DFT results

[EAM (force field)] tetragonal Ti4TaFe5 (P4/mmm), (110) facet, thickness t = 8.3 Å: surface energy σ = 1.91 J m-2
[MACE-MPA-0 (machine-learned potential)] rhombohedral CaZnSbH (R-3m), Ge_Sb center, substitution level 1/8: substitutional energy = 0.69 eV
[DFT (r2SCAN)] trigonal HfTa3C2As2 (P3m1), (11-20) facet, thickness t = 6.6 Å: average nearest-neighbour interatomic distance = 2.259 angstrom, film thickness t from the outermost nuclear positions = 5.781 angstrom, shortest interatomic distance = 2.102 angstrom
[r²SCAN+D3(BJ)-ATM] Y2ZnSn (P21/m): mean atomic volume = 25.5 Å³ per atom
[PBEsol+DMFT] trigonal HfVS4 (P-3m1), Hf_V[0] center, supercell of 36 atoms: highest long-lived on-site d-electron moment in the paramagnetic (PM) phase = 1.010 μ_B, max. instantaneous d moment = 1.943 μ_B
[AM05] Zr2Ge, (101) film, about 10 Å thick, with Si for the outermost Ge: E_vac − EF = 2.92 eV
[DFT (LDA)] tetragonal Ta2Mo (I4/mmm), (110) facet, thickness t = 11.3 Å: E_vac − EF = 4.49 eV
[HISS] ThIn2PbTe4 (P2/m): computed largest Eg near the Fermi energy = 0.823 eV, computed highest occupied to lowest unoccupied eigenvalue gap = 0.823 eV
[DFT (PBEsol)] rhombohedral BaSrTl2I6 (R3), Te_I center (site 1 of 2), 8.33% Te-doped (remark: doubtful: the moment doesn't fit the electron count, so bands are partly filled on this k-mesh): net spin magnetic moment per cell = 0.778 μ_B, maximum local spin moment = 0.253 μ_B
[DFT (r2SCAN)] orthorhombic ScRhAs (Pnma), (001) facet, thickness t = 7.5 Å: electronic DOS in a window of about ±0.2 eV centered on the Fermi energy = 0.648 states/eV per atom
[rev-vdW-DF2] tetragonal SrAuZnSi2 (I-4m2), (100) facet, thickness t = 4.3 Å: electronic DOS in a window of about ±0.2 eV centered on the Fermi energy = 0.340 states/eV per atom
[PBEsol+U] orthorhombic MgZn2NiO4 (Cmmm): mean atomic volume = 9.1 Å³ per atom